Simulation summary

Within HSE06-D3(BJ)//r²SCAN+rVV10, the reaction O-H* + HfCp(OMe)3 → O-Hf(OMe)3* + CpH (HfCp(OMe)3 = (cyclopentadienyl)trimethoxohafnium) at a full inhibitor layer of butanethiol (bound by BuSH + OH* → C4H9S* + H2O; 3.3 per nm²) on OH-terminated amorphous HfO2 (6.7 OH nm⁻²) (1.19 nm² of surface per supercell) (remark: not checked against measurements; one patch of a glass that a learned potential made) is found to have a transition-state level, with the zero of energy at the separated reactants of 0.71 eV, a ΔE‡ (from the adsorbed state) of 1.49 eV, a change in transition-state energy due to the inhibitor (inhibited − uninhibited, most favorable site on each) of 2.31 eV, a reaction energy from the separated reactants to the adsorbed products of 0.05 eV and a reaction energy to the fully separated products, referenced to the separated reactants of 0.56 eV.
The reaction MoCl5 → MoCl4* + Cl* on Ru(0001) with a (2×2) overlayer of 0.25 ML O in hcp hollow sites (1.01 nm² of surface per supercell) was studied in rev-vdW-DF2//r²SCAN+rVV10 (remark: r2SCAN+rVV10 missed its lab check on barriers), where its ΔE‡ (from the adsorbed state) equals 0.09 eV and its transition-state level, with the zero of energy at the separated reactants equals -3.49 eV.
Within transition-state theory on rev-vdW-DF2//r²SCAN+rVV10, the reaction AlCl3 → AlCl2* + Cl* at a full inhibitor layer of aniline (bound by aniline → C6H6N* + ½ H2; 5.4 per nm²) on pristine Cu(111) (in-plane cell area 1.48 nm², pressure of the gas 10 Pa) (remark: not checked against measurements; an inhibitor lifts off the surface, over an unknown barrier; from a constrained structure, not a true saddle; includes a rearrangement of the surface; the product can fall back, so it assumes a further step that takes 1 s; the top may be a constrained point on the way into the layer; with estimated vibrations) is found to have a log10(r_net / s⁻¹) per site at 150 °C, competing reactions neglected of -6.5, a log10(r_net / s⁻¹) per site at 250 °C, competing reactions neglected of -7.5 and a log10(r_net / s⁻¹) per site at 350 °C, competing reactions neglected of -8.1.
Within transition-state theory on rev-vdW-DF2//r²SCAN+rVV10, the reaction Y(MeCp)3 → C18H20Y* + H* (by C-H scission, on the surface's metal atoms; Y(MeCp)3 = tris(methylcyclopentadienyl)yttrium) on bare TiN(100) (1.16 nm² cell, gas at 10 Pa) (remark: this method missed its lab check on sticking probabilities; assumes that the H is carried off) is found to have a log10(r_net / s⁻¹) per site at 150 °C, competing reactions neglected of -2.8, a log10(r_net / s⁻¹) per site at 250 °C, competing reactions neglected of -2.4, a log10(r_net / s⁻¹) per site at 350 °C, competing reactions neglected of -2.2 and a log10(r_net / s⁻¹) per site at 450 °C, competing reactions neglected of -2.0.
Tetrakis(dimethylamido)molybdenum adsorbed on a full inhibitor layer of butanethiol (bound by BuSH → C4H9S* + ½ H2; 6.1 per nm²), less one molecule per cell, on pristine W(110) (1.48 nm² of surface per supercell) was studied in transition-state theory on optB88-vdW//r²SCAN+rVV10 (remark: not checked against measurements; the reference layer relaxed to a lower form; with estimated vibrations), where its log10 k_des (k_des in s⁻¹) for desorption of the intact molecule at 150 °C equals 10.5 and its log10 k_des (k_des in s⁻¹) for desorption of the intact molecule at 250 °C equals 12.1.
The reaction O-H* + Ru(EtCp)2 → O-Ru(EtCp)* + EtCpH (Ru(EtCp)2 = bis(ethylcyclopentadienyl)ruthenium) at a full inhibitor layer of (dimethylamino)dimethyl(3,3,3-trifluoropropyl)silane (bound by SiMe2(C2H4CF3)(NMe2) + H* → SiC5H10F3* + C2H7N; 2.1 per nm²) on OH-terminated amorphous SiO2 (4.1 OH nm⁻²) (in-plane cell area 1.45 nm², pressure of the gas 10 Pa) was studied in transition-state theory on ωB97M-V//r²SCAN+rVV10 (remark: not checked against measurements; one patch of a glass that a learned potential made; the separated products may be too high; the slab has a lower form; with estimated vibrations), where its −kB d ln k_des/d(1/T) of the gaseous product at 250 °C equals 0.90 eV and its log10 of the desorption rate constant of the gaseous product in s⁻¹ at 250 °C equals 11.8.